formula; system; method; remark; C_Q (e²qQ/h) of ¹⁷O [MHz]
low-density amorphous InGaZnO4 (5.53 g/cm³); O atom (bonded to 3 In and 1 Zn at 1.94 to 2.61 Å), sample 3, generated by quenching, no defect introduced; HSE06 on r2SCAN geometries; "such values missed their lab check; a learned potential made the glass"; 5.49